alpha-quartz SiO2 (space group P3221), Os on Si's site, charge +1, spin 1/2, about C2 symmetry, nucleus: Si with 4 O at 1.59 to 1.67 Å, 3.18 Å from the atom with the most spin, mean of 2 alike
functional: HSE06
remark: the isotropic part lacks core polarization
²⁹Si HFC Axx (principal value of smallest magnitude): 0.03 MHz
intermediate-magnitude principal value of the ²⁹Si hyperfine tensor: 0.28 MHz
²⁹Si HF tensor principal value Aii (largest in magnitude): -1.68 MHz

bare Ru(0001), reaction HfCl4 → HfCl3* + Cl* at a full inhibitor layer of pivalic acid (bound by tBuCOOH → C5H9O2* + ½ H2; 3.8 per nm²), less one molecule per cell,, 1.57 nm² cell, gas at 10 Pa
functional: transition-state theory on optB88-vdW//r2SCAN+rVV10
remark: not checked against measurements; from a constrained structure, not a true saddle; the inhibitors move aside, over an unknown barrier; the rate leaves out the wait in a deeper state, so may be far too fast; the top may be a constrained point on the way into the layer; with estimated vibrations
base-10 logarithm of the unimolecular rate constant from the adsorbed state in s⁻¹ at 250 °C: 5.5

fluorinated rutile SnO2(110), with 9.3 F per nm², reaction Sn* + 4 F* + 4 CH4(g) → Sn vacancy + Sn(CH3)4(g) + 4 HF(g) at a top Sn atom (originally bonded to 5 O and 1 F), 1.29 nm² cell
functional: ωB97M-V//r2SCAN+rVV10
remark: r2SCAN+rVV10 missed its lab check on which materials etch; sensitive to the slab's thickness; the last uptake includes an O atom's return to its site
overall reaction energy per atom removed: 8.91 eV

intermetallic Na2Li5Sn4 (space group #166), r2SCAN structure
functional: r²SCAN
⟨vF⟩: 6.35 ×10⁵ m/s

free pair of neutral selenium and lead atoms, lowest electronic state found, classical scattering by the repulsive part of the potential, Pb striking Se at rest, by laboratory energy
functional: scalar-relativistic r2SCAN
remark: not checked against measurements
nuclear stopping cross section per target atom at a projectile energy of 362 eV: 746 eV Å²
nuclear stopping cross section per target atom at a projectile energy of 1087 eV: 1450 eV Å²
nuclear stopping cross section per target atom at a projectile energy of 3624 eV: 2770 eV Å²
nuclear stopping cross section per target atom at a projectile energy of 10871 eV: 4550 eV Å²

wurtzite ZnO, Ca_Zn, neutral
functional: PBEsol
on-site spring constant k_min of calcium in the most compliant direction: 10.4 eV/Å²
on-site IFC of Ca (intermediate axis): 12.6 eV/Å²
on-site force constant of Ca along the stiffest direction: 12.6 eV/Å²

Ni at the Σ = 5 (310)[001] symmetric tilt grain boundary in bcc Mo, substituting for Mo, 3.19 solute atoms per nm²
functional: PBEsol + Landauer transport
remark: the same calculation in r2SCAN missed its lab check on pure metals' clean boundaries; the solute changed the boundary's structure
ΔγGB (specific resistance change from the clean GB): 0.19 fΩ m²
RA product: 0.826 fΩ m²
electron reflection coefficient R (mean): 51.1 %
Landauer G/A: 0.6189 ×10¹⁵ S/m²

substrate-free HfO2 film 6 cation layers thick, cut parallel to the (101) plane of the tetragonal P42/nmc crystal, indexed on a 3.6 × 3.6 × 5.2 Å cell, bare, doped with 1 Ce for Hf per 45 Å² cell, dopants in the second cation layer
functional: r2SCAN+rVV10
remark: this method missed its lab check; the doped film is only metastable
segregation energy from the film's middle (negative if favorable): -0.011 eV per Ce

clean m-HfO2(-111), N atom (in C2H6N; bonded to 2 C, and to Hf of the surface) of the adsorbed product of the step Hf(NMe2)4 → Hf(NMe2)3* + NMe2*, coverage 0.76 per nm²
functional: r2SCAN ΔSCF on r2SCAN+rVV10 geometries
remark: its lab check passed, but had no case like this; the product may have lower forms
N 1s XPS binding energy referred to the vacuum level of the surface before adsorption and calibrated to a single measured peak: 402.07 eV

reaction TaCp(CO)3* → TaCp(CO)2* + CO* on Al-terminated Al3Ta(110)
functional: harmonic transition-state theory on r2SCAN+rVV10//rev-vdW-DF2
remark: the same calculation in rev-vdW-DF2 missed its lab check on barriers
log₁₀ of the forward rate constant kf (s⁻¹) at 200 °C: -0.6
log₁₀ of the forward rate constant kf (s⁻¹) at 300 °C: 1.9
log₁₀ of the forward rate constant kf (s⁻¹) at 400 °C: 3.6
log10(k_rev/s⁻¹) at 300 °C, per site at unit coverages: 1.2

(323) twin grain boundary in C11b WSi2
functional: PBEsol
remark: not checked against measurements
separation work: 3.90 J m-2

gas-phase reaction Ti(NEt2)4 → Ti(NHEt)(NEt2)3 + C2H4
functional: ωB97M-V//PBE0-D3(BJ)
remark: not checked against measurements
one-step enthalpy of the transition state relative to the reactants at 298 K: 261.6 kJ mol⁻¹
single-step Gibbs free energy barrier at 298 K and 1 bar: 264 kJ mol⁻¹
single-step Gibbs free energy barrier at 500 K and 1 bar: 265 kJ mol⁻¹
single-step Gibbs free energy barrier at 700 K and 1 bar: 266 kJ mol⁻¹

gas-phase reaction AlCpCl2 → AlCl2 + Cp
functional: rev-vdW-DF2//PBE0-D3(BJ)
remark: not checked against measurements
molar reaction enthalpy at 298 K: 306.7 kJ mol⁻¹

beta-Si3N4, substitutional vanadium impurity at the Si site
functional: HSE06
nearest-neighbour distance dNN of V (neighbour: N), charge +1: 1.78 Å
magnitude of the V displacement from its lattice site for defect charge +1: 0.05 Å
nearest-neighbour distance dNN of V (neighbour: N), charge 0: 1.82 Å
magnitude of the V displacement from its lattice site for defect charge 0: 0.08 Å
nearest-neighbour distance dNN of V (neighbour: N), charge -1: 1.87 Å
magnitude of the V displacement from its lattice site for defect charge -1: 0.14 Å

Si-C bond breaking by OH⁻(aq) in SiCN modeled as a Si(NH2)3-CH2SiH3 cluster, 3 further explicit waters, etchant at 1 mol/L, associative path
functional: PBE0-D3(BJ)/SMD//B3LYP-D4
remark: this method missed its lab check; the change with temperature is unreliable
common logarithm of the transition-state theory (TST) rate per bond per second in 1 molar etchant at 80 °C: -4.2

chlorine substituting for oxygen in amorphous indium gallium zinc oxide (In:Ga:Zn = 2:1:1), at an O site originally bonded to Zn at 1.94 Å, In at 2.12 Å, In at 2.14 Å, In at 2.19 Å, Fermi level at the conduction band minimum, against ½Cl2 and ½O2
functional: r²SCAN
remark: a learned potential made the glass; not checked against measurements; one site in one model; in a larger cell the conduction band may take its electrons; includes a lasting rearrangement of the glass
formation energy of the defect in the -1 charge state: 3.03 eV

ZrSiO4 (space group I41/amd), vacancy of Si, charge -1, spin 1/2, about C1 symmetry, nucleus: Zr with 8 O at 1.98 to 2.39 Å, 3.21 Å from the atom with the most spin
functional: DD-PBE0 on HSE06 geometries
remark: the state is in doubt; the isotropic part is numerically unsure by about 3 MHz; the isotropic part lacks core polarization
a_iso(⁹¹Zr): 3.80 MHz

bare Cu(111), reaction pyrrole → C4H4N* + H* (by C-H scission), 0.88 nm² cell
functional: r2SCAN+rVV10
QTAIM charge of the reacting C atom at the transition state: 0.13 e
QTAIM charge of the reacting H atom at the transition state: -0.05 e

C2H2 adsorbed on Pt(111)
functional: rev-vdW-DF2
ΔE_ZPE upon adsorption: 0.1 eV
net adsorbate charge (Bader partitioning of the electron density): -0.08 e
ΔΦ_ads at an area of 1.29 nm² per adsorbate: -0.45 eV
highest unscaled harmonic adsorbate frequency ω_max: 3050 cm-1

HF + Ti(NH2)3(NHTi(NH2)3) → TiF(NH2)3 + Ti(NH2)4 (in water), undissociated molecules at 1 mol/L in pure water, no explicit solvent
functional: ωB97M-V/SMD//B3LYP-D4
remark: checked against only a few measurements; the continuum hydrates HF too weakly
ΔrG(25 °C): -100.0 kJ mol⁻¹
electronic energy of reaction: -80.8 kJ mol⁻¹

bixbyite Sc2O3, N_O-H_i associate, charge 0, C1 symmetry, atom: the defect's H, with 1 N and 3 Sc as neighbours
functional: r²SCAN
Einstein frequency along the stiffest axis (all other atoms fixed): 3209 cm-1
second-highest vibrational wavenumber from the single-atom partial Hessian (all other atoms frozen): 916 cm-1
Einstein wavenumber along the softest principal axis (all other atoms fixed): 663 cm-1

polar o-phase (Pca21) Hf0.25Zr0.75O2 containing uncompensated O vacancies at a site concentration of 3.12%, stress-free, one quasi-random Zr24Hf8O62 cell
functional: r²SCAN
remark: not checked against measurements
⟨ε^S⟩, static relative permittivity: 24.7
⟨ε∞⟩: 5.39
static k value along the long a-axis at fixed strain: 21.5
ε22^S (static): 26.6
polar-axis (c) static dielectric constant, strain-clamped: 25.9

α-Al2O3 (space group #167), W_Al, neutral, 3 unpaired electrons
functional: HSE06
on-site spring constant k_min of tungsten in the most compliant direction: 34.0 eV/Å²
on-site IFC of W (intermediate axis): 39.7 eV/Å²
on-site force constant of W along the stiffest direction: 39.7 eV/Å²

Mo(PF3)5* on Si-terminated Mo3Si(110)
functional: RPBE//rev-vdW-DF2
remark: the same calculation in rev-vdW-DF2 missed its lab check; a ligand is bound by another atom than usual
ΔE_form (ref. Mo(s), HF(g), PH3(g), H2(g)): -5.24 eV

Hf0.5Zr0.5O2 (polar orthorhombic Pca2₁) doped with Ca on 3.12% of the cation sublattice and charge-balanced by vacancies on 1.56% of O sites, (111) film at 0% biaxial strain, one quasi-random Zr16Hf15CaO63 cell, lowest unconstrained path found for polarization reversal in 32 formula units
functional: r2SCAN+rVV10
remark: not checked against measurements
energy barrier for polarization reversal: 44.3 meV per formula unit

amorphous-phase In2O3, In atom (bonded to 4 O; 3.98 Å from the defect) at an O vacancy holding two H (charge 0; as two H on metals; the missing O was bonded to 4 In; nearest metals In at 2.0 Å, In at 2.2 Å, In at 2.3 Å, In at 2.6 Å and In at 3.7 Å)
functional: HSE06 on r2SCAN geometries
remark: such values missed their lab check, which had only other elements; a learned potential made the glass; the sign means little, as η is near 1
QCC C_Q for In-115: 95 MHz

amorphous mixed oxide of indium, gallium and zinc in the atomic proportions 2:2:1, Zn atom (bonded to 4 O at 1.92 to 2.13 Å), defect-free, quenched sample 8
functional: r²SCAN
remark: such values missed their lab check; a learned potential made the glass
⁶⁷Zn quadrupole coupling constant (C_Q): 29.1 MHz
quadrupolar asymmetry: 0.47

O-vacancy defect near the SiO2/Si(001) interface, structure 3, 2.7 Å into the amorphous SiO2 from interface 1, at a site bonded to 2 Si
functional: HISS
remark: one site in one model; not converged with the cell's size; the same calculation in HSE06 missed its lab check
effective correlation energy U for defect charge q = +1: -3.23 eV

adsorbate-free Si(001)-2×1 with one As atom on the nearest crystallographically similar top site not bonded to the site, reaction SiH3CH3(g) → SiH2CH3* + H* (dissociative adsorption) at the two atoms of one dimer (bare Si and bare Si), 2.36 nm² cell
functional: transition-state theory on r2SCAN+rVV10
remark: this method missed its lab check on barriers
log10(k/s⁻¹) from the adsorbed state at 800 °C: 11.0
log10(k/s⁻¹) from the adsorbed state at 1000 °C: 11.1

an isolated pair of neutral Ag and Pt atoms, lowest electronic state found, classical scattering by the repulsive part of the potential, by centre-of-mass energy
functional: scalar-relativistic PBE0
remark: not checked against measurements
diffusion cross-section Q⁽¹⁾ at E = 100 eV: 5.43 Å²
diffusion cross-section Q⁽¹⁾ at E = 300 eV: 3.56 Å²
diffusion cross-section Q⁽¹⁾ at E = 1000 eV: 2.07 Å²
diffusion cross-section Q⁽¹⁾ at E = 3000 eV: 1.18 Å²

gaseous MoCp2(OH)⁻, singlet, anion of: bis(cyclopentadienyl)(hydroxo)molybdenum
functional: ωB97X-D3(BJ)
ZPVE: 4.927 eV

surface step CH3C* + O* → CH2C* + OH* on the (0001) face of cobalt
functional: harmonic transition-state theory on RPBE//rev-vdW-DF2
log10 of the forward rate constant in s⁻¹ at 200 °C, per site at unit coverages: -1.1
log10 of the forward rate constant in s⁻¹ at 300 °C, per site at unit coverages: 1.3
log10 of the forward rate constant in s⁻¹ at 400 °C, per site at unit coverages: 3.0
log10(k_rev/s⁻¹) at 300 °C, per site at unit coverages: 6.7